First-principles data

1. NbRhO4 (No. 109): r²SCAN net spin moment 0.00 μ_B/atom
2. Zn2SnGeN4 (I-4): r2SCANh net spin moment 0.00 μ_B/atom
3. TiZnSb2 (I-42d): r2SCANh net spin moment 0.00 μ_B/atom
4. TiPtO4 (No. 65): r2SCANh net spin moment 0.00 μ_B/atom